amorphous InGaZnO4 of low density (5.53 g/cm³), O atom (bonded to 3 Ga; 3.27 Å from the defect) at an O vacancy (charge +2; the missing O was bonded to 2 In and 1 Ga; nearest metals In at 2.2 Å, Ga at 2.3 Å, In at 2.4 Å, In at 3.3 Å and Ga at 3.6 Å) / LAK on r2SCAN geometries (remark: such values missed their lab check; a learned potential made the glass) / ¹⁷O C_Q 4.47 MHz